First-principles data

Sc2RuIr in P4/mmm / r2SCAN / volume 16 Å³/atom